Computed values

| Crystal | Symmetry | Functional | Remark | Electron band mass [m_0] |
|---|---|---|---|---|
| orthorhombic K2NaIBr2 | Immm | vdW-DF | - | 0.38 |
| Cs4Mg2Zn2As3P | Fmm2 | PBEsol | - | 0.20 |
| monoclinic NaInZrSe3 | P2_1/m | r²SCAN+rVV10 | - | 0.82 |
| orthorhombic strontium yttrium oxide | Cmcm | r²SCAN+rVV10 | - | 0.71 |
| tetragonal ordered Na0.5Li1.5Te | P-4m2 | PBEsol | doubtful | 0.41 |
| cubic Zr3GeO8 | P-43m | r2SCAN | - | 2.32 |
| monoclinic K2AcScSe4 | P2/m | r2SCAN | doubtful | 0.78 |
| tetragonal CsRb3Mg4Bi4 | I4mm | r2SCAN | - | 0.10 |
| monoclinic YLuGe2O7 | C2 | LDA | - | 0.41 |
| triclinic Au4S4I3Br | P1 | HSE06+D3(BJ) | - | 0.59 |
| rhombohedral Mg2Zn2S3Te | R3m | PBEsol | doubtful: the gap is so narrow that the bands may be inverted | 0.16 |
| monoclinic Bi4Se4IBr3 | Cm | HSE06+D3(BJ) | - | 0.26 |